1. amorphous indium gallium zinc oxide with an atomic ratio of In:Ga:Zn = 2:1:3, Ga atom (bonded to 4 O at 1.85 to 1.86 Å), defect-free, quenched sample 1: r2SCAN meta-GGA (remark: such values missed their lab check; a learned potential made the glass) quadrupole coupling C_Q of ⁷¹Ga -5.2 MHz, field-gradient asymmetry η 0.77
2. amorphous-phase InGaZnO₄, Ga atom (bonded to 4 O; 2.81 Å from the defect) at an O vacancy holding one H (charge -1; as H on metal; the missing O was bonded to 2 In, 1 Ga and 1 Zn; nearest metals In at 1.6 Å, In at 2.0 Å, Zn at 2.2 Å, Ga at 3.3 Å and Ga at 3.4 Å): r2SCAN meta-GGA (remark: such values missed their lab check; a learned potential made the glass; metals trap two of the electrons, and in HSE06 such forms are almost never as stable as charge +1) quadrupole coupling C_Q of ⁷¹Ga 24.5 MHz, field-gradient asymmetry η 0.57
3. amorphous ternary oxide containing indium and gallium in a mole ratio of 1 to 5, Ga atom (bonded to 6 O at 1.91 to 2.20 Å), defect-free, quenched sample 2: LAK on r²SCAN geometries (remark: such values missed their lab check; a learned potential made the glass) quadrupole coupling C_Q of ⁷¹Ga 8.5 MHz
4. amorphous indium gallium zinc oxide with an atomic ratio of In:Ga:Zn = 4:2:3, Ga atom (bonded to 5 O; 2.47 Å from the defect) at interstitial H (charge -1; as a hydroxyl; nearest metals Zn at 2.4 Å, Ga at 2.5 Å, Zn at 3.0 Å, In at 3.2 Å and Ga at 3.3 Å): LAK on r²SCAN geometries (remark: such values missed their lab check; a learned potential made the glass; it may ionize in a larger cell; metals trap two of the electrons, and in HSE06 such forms are almost never as stable as charge +1; includes a lasting rearrangement of the glass) quadrupole coupling C_Q of ⁷¹Ga 8.2 MHz
5. amorphous In-Ga oxide (In:Ga = 1:2), Ga atom (neighbours O at 1.83, 1.87 and 1.88 Å; H at 1.59 Å; nearest metal In at 2.86 Å; 1.59 Å from the defect) at an O vacancy holding two H (charge +2; as one H on metal and a hydroxyl; the missing O was bonded to 1 In and 2 Ga; nearest metals Ga at 1.8 Å, In at 2.1 Å, Ga at 2.2 Å, In at 3.3 Å and Ga at 3.6 Å): HSE06 on r²SCAN geometries (remark: such values missed their lab check; a learned potential made the glass; the structure isn't a minimum in HSE06) quadrupole coupling C_Q of ⁷¹Ga -20.1 MHz, field-gradient asymmetry η 0.45
6. amorphous ternary oxide containing gallium and zinc in a mole ratio of 2 to 1, Ga atom (bonded to 4 O at 1.84 to 1.90 Å), defect-free, quenched sample 1: LAK on r²SCAN geometries (remark: such values missed their lab check; a learned potential made the glass) quadrupole coupling C_Q of ⁷¹Ga 16.1 MHz
7. amorphous ternary oxide containing indium and gallium in a mole ratio of 1 to 1, Ga atom (neighbours O at 1.85, 1.87 and 1.88 Å; H at 1.54 Å; nearest metal Ga at 3.00 Å; 1.54 Å from the defect) at an O vacancy holding one H (charge -1; as H on metal; the missing O was bonded to 2 In and 1 Ga; nearest metals In at 1.8 Å, In at 2.1 Å, Ga at 2.1 Å, In at 3.7 Å and Ga at 3.7 Å): r2SCAN meta-GGA (remark: such values missed their lab check; a learned potential made the glass; metals trap two of the electrons, and in HSE06 such forms are almost never as stable as charge +1) quadrupole coupling C_Q of ⁷¹Ga -23.8 MHz, field-gradient asymmetry η 0.64
8. amorphous-phase Ga₂O₃, Ga atom (bonded to 5 O; 3.86 Å from the defect) at an O vacancy (charge 0; the missing O was bonded to 3 Ga; nearest metals Ga at 1.6 Å, Ga at 1.6 Å, Ga at 1.9 Å, Ga at 3.4 Å and Ga at 3.5 Å): HSE06 on r²SCAN geometries (remark: such values missed their lab check; a learned potential made the glass) quadrupole coupling C_Q of ⁷¹Ga 25.9 MHz
9. amorphous In-Ga-Zn oxide (In:Ga:Zn = 2:1:1), Ga atom (bonded to 5 O; 2.62 Å from the defect) at an O vacancy holding two H (charge +2; as one H on metal and a hydroxyl; the missing O was bonded to 2 Ga and 1 Zn; nearest metals Ga at 1.8 Å, Ga at 1.9 Å, Zn at 2.1 Å, Ga at 2.5 Å and Ga at 3.7 Å): r2SCAN meta-GGA (remark: such values missed their lab check; a learned potential made the glass) quadrupole coupling C_Q of ⁷¹Ga 6.5 MHz, field-gradient asymmetry η 0.37
10. amorphous In-Ga-Zn oxide (In:Ga:Zn = 1:3:2), Ga atom (bonded to 4 O; 3.56 Å from the defect) at an O vacancy holding two H (charge +2; as one H on metal and a hydroxyl; the missing O was bonded to 1 In, 1 Ga and 2 Zn; nearest metals Ga at 1.7 Å, Zn at 2.1 Å, Zn at 2.3 Å, In at 2.8 Å and Ga at 3.5 Å): r2SCAN meta-GGA (remark: such values missed their lab check; a learned potential made the glass) quadrupole coupling C_Q of ⁷¹Ga 6.9 MHz, field-gradient asymmetry η 0.79
11. amorphous indium gallium zinc oxide with an atomic ratio of In:Ga:Zn = 2:2:1, Ga atom (bonded to 5 O; to 6 O without the defect; 2.45 Å from the defect) at interstitial H (charge +1; as a hydroxyl; nearest metals Ga at 2.5 Å, Ga at 2.5 Å, In at 2.6 Å, Ga at 2.7 Å and In at 3.1 Å): LAK on r²SCAN geometries (remark: such values missed their lab check; a learned potential made the glass) quadrupole coupling C_Q of ⁷¹Ga -27.2 MHz
12. amorphous indium gallium zinc oxide with an atomic ratio of In:Ga:Zn = 1:4:1, Ga atom (bonded to 5 O at 1.84 to 2.04 Å), defect-free, quenched sample 1: r2SCAN meta-GGA (remark: such values missed their lab check; a learned potential made the glass) quadrupole coupling C_Q of ⁷¹Ga 24.0 MHz, field-gradient asymmetry η 0.48